Computed values

The (110) facet of Sc4Rh3Cu (P4/mmm) (film thickness 11.2 Å) was studied in r²SCAN+SOC, where its DOS within ~0.2 eV of EF equals 0.683 states/eV per atom.
Li3PrSb2 (P-3m1) was studied in DFT (LDA), where its DOS within ~0.2 eV of EF equals 2.446 states/eV per atom, its spin polarization ratio near the Fermi energy equals 94.26 % and its maximum local spin moment equals 2.453 Bohr magnetons.
The (100) facet of MgNiIn (Pnma) (film thickness 12.8 Å) was studied in HSE12s+SOC, where its DOS within ~0.2 eV of EF equals 0.469 states/eV per atom.
The (10-10) facet of Y3RhIn2Al3 (P-62m) (film thickness 18.5 Å) was studied in DFT-PBEsol (remark: doubtful), where its DOS within ~0.2 eV of EF equals 0.658 states/eV per atom.
The (10-10) facet of Y3ZnAl2 (P-3m1) (film thickness 4.4 Å) was studied in rSCAN, where its DOS within ~0.2 eV of EF equals 0.805 states/eV per atom.
The (11-20) facet of TiAlN2 (R-3m) (film thickness 8.7 Å) was studied in DFT-r2SCAN, where its DOS within ~0.2 eV of EF equals 0.424 states/eV per atom.
The (100) surface of Sc2NiCu6 (C2/m) (10.9 Å film) was studied in DFT-PBEsol, where its DOS within ~0.2 eV of EF equals 0.510 states/eV per atom.
Within HSEsol, a thin film exposing the (110) face of IrPtGe4 (ca. 8 Å thick) (remark: doubtful) is found to have a DOS within ~0.2 eV of EF of 0.346 states/eV per atom.
Within DFT-PBEsol, the (100) facet of D022 vanadium trialuminide (film thickness 7.5 Å) is found to have a DOS within ~0.2 eV of EF of 0.684 states/eV per atom, a spin polarization ratio near the Fermi energy of -4.48 % and a maximum local spin moment of 0.800 Bohr magnetons.
Within SOGGA, the (100) facet of Ir2CuO6 (P42/mnm) (film thickness 8.9 Å) is found to have a DOS within ~0.2 eV of EF of 0.649 states/eV per atom.
The (010) facet of LaPdCuSn2 (P21/m) (film thickness 11.1 Å) was studied in DFT-HSE06, where its DOS within ~0.2 eV of EF equals 0.415 states/eV per atom.
A thin film exposing the (110) face of Co2GaAl (~8 Å thick, outermost Al replaced by Mn) was studied in HSEsol, where its DOS within ~0.2 eV of EF equals 0.344 states/eV per atom, its spin polarization ratio near the Fermi energy equals -17.18 % and its maximum local spin moment equals 3.919 Bohr magnetons.
Hf4CN3 (P4/mmm) was studied in MS0, where its DOS within ~0.2 eV of EF equals 0.260 states/eV per atom.
The (110) facet of TiRuRhIn (F-43m) (film thickness 8.8 Å) was studied in DFT (LDA), where its DOS within ~0.2 eV of EF equals 0.594 states/eV per atom.
Zr2TaGe2 (P4/mbm) was studied in r²SCAN+SOC, where its DOS within ~0.2 eV of EF equals 0.401 states/eV per atom.
Co2PdNi5 (R3m) was studied in DFT-r2SCAN, where its DOS within ~0.2 eV of EF equals 1.097 states/eV per atom, its spin polarization ratio near the Fermi energy equals -73.90 % and its maximum local spin moment equals 1.976 Bohr magnetons.
Within DFT-r2SCAN, the (001) surface of Au5Ag6Sn (Immm) (12.3 Å film) (remark: doubtful) is found to have a DOS within ~0.2 eV of EF of 0.257 states/eV per atom.
Within DFT-PBEsol, the (101) surface of Ag4Cu (I4/m) (10.0 Å film) (remark: doubtful) is found to have a DOS within ~0.2 eV of EF of 0.326 states/eV per atom.
The (010) facet of W7Ag (Cmmm) (film thickness 8.9 Å) was studied in DFT-HSE06, where its DOS within ~0.2 eV of EF equals 0.583 states/eV per atom.
Within DFT-PBEsol, the (101) facet of V6Ga2C (I4/mmm) (film thickness 17.6 Å) is found to have a DOS within ~0.2 eV of EF of 0.838 states/eV per atom.
The (110) facet of LaAuIn (Pnma) (film thickness 8.1 Å) was studied in DFT-r2SCAN, where its DOS within ~0.2 eV of EF equals 0.537 states/eV per atom.
Within DFT (LDA), the (100) facet of VCuAl (P4/nmm) (film thickness 7.6 Å) is found to have a DOS within ~0.2 eV of EF of 0.676 states/eV per atom.
Within HSE12s, the (11-20) facet of VMoN2 (P-6m2) (film thickness 8.4 Å) is found to have a DOS within ~0.2 eV of EF of 0.211 states/eV per atom.
Within DFT-HSE06, NiCu2Si (I-4m2) is found to have a DOS within ~0.2 eV of EF of 0.293 states/eV per atom and an average Fermi velocity of 10.00 10⁵ m/s.